MgVO3 (space group Cmcm), (010) surface, 5.1 Å film
functional: HSE
⟨dNN⟩: 1.808 angstrom
extent of the slab's atomic coordinates along the surface normal: 4.629 angstrom
shortest interatomic contact: 1.577 angstrom